r2SCAN run on LiAl3In2S4Se4 (space group P-4) finished: excess enthalpy over a mechanical mixture of P-42m LiIn5S4Se4 and P-42m LiAl5S4Se4 = 2.588 meV/atom